{"compound": "Fe2(TeO3)3", "space_group": "P63/m, hexagonal", "method": "HSE06", "computed band gap E_g [eV]": 3.8}
{"compound": "Mn12Ge11O33(CO3)", "space_group": "P1, triclinic", "method": "HSE06", "computed band gap E_g [eV]": 2.3}
{"compound": "Ta-Fe compound TaFe3", "space_group": "P63/mmc, hexagonal", "method": "r²SCAN", "computed band gap E_g [eV]": 0.0}
{"compound": "AgGaSi3H2Br2Cl", "space_group": "C2/m, monoclinic", "method": "HSE06", "computed band gap E_g [eV]": 2.2}
{"compound": "In12Ga11Ge2P23", "space_group": "Pmm2, orthorhombic", "method": "r2SCANh", "computed band gap E_g [eV]": 0.8}
{"compound": "Ca2PbZrO6 (calcium lead zirconium oxide)", "space_group": "P-1, triclinic", "method": "HSE06", "computed band gap E_g [eV]": 3.5}
{"compound": "TlCuMg17Cd5S24", "space_group": "P1, triclinic", "method": "r2SCANh", "computed band gap E_g [eV]": 1.6}
{"compound": "Ti12Mo4N15 (titanium molybdenum nitride)", "space_group": "P4/mmm, tetragonal", "method": "r²SCAN", "computed band gap E_g [eV]": 0.0}
{"compound": "CaLaAlSiTe2", "space_group": "R-3m, rhombohedral", "method": "r2SCAN+rVV10", "computed band gap E_g [eV]": 0.1}
{"compound": "TaNb2Ge6 (tantalum niobium germanide)", "space_group": "C222, orthorhombic", "method": "r²SCAN", "computed band gap E_g [eV]": 0.0}
{"compound": "LuHf2IrGeAs", "space_group": "Pmmn, orthorhombic", "method": "r²SCAN", "computed band gap E_g [eV]": 0.0}
{"compound": "TiWO5 (titanium tungsten oxide)", "space_group": "C2/m, monoclinic", "method": "HSE06", "computed band gap E_g [eV]": 3.1}
{"compound": "CoAsS", "space_group": "P213, cubic", "observed": "CoAsS (cobaltite, Pca21): band gap 0.75 eV (298 K)", "method": "DD-r2SCANH with spin-orbit coupling", "computed band gap E_g [eV]": 1.4}
{"compound": "Li3Ag15IBr17", "space_group": "P31m, trigonal", "method": "r2SCAN+D4", "computed band gap E_g [eV]": 1.0}
{"compound": "Sc4GeS2", "space_group": "Cmcm", "method": "r2SCAN+rVV10", "computed band gap E_g [eV]": 0.0}
{"compound": "Zn6In5GaAs6Te6", "space_group": "Pmm2", "method": "G0W0 with spin-orbit coupling", "computed band gap E_g [eV]": 1.1}